DFT results

Within r2SCAN, La2RuRh3As4 (P-4m2) is found to have a partial DOS of La 5d states at E$_F$ per eV and La atom of 0.51, a partial DOS of La 4f states at E$_F$ per eV and La atom of 0.086, a partial DOS of Ru 4d states at E$_F$ per eV and Ru atom of 0.67, a partial DOS of Rh 4d states at E$_F$ per eV and Rh atom of 0.34, a partial DOS of As 4s states at E$_F$ per eV and As atom of 0.029 and a partial DOS of As 4p states at E$_F$ per eV and As atom of 0.24.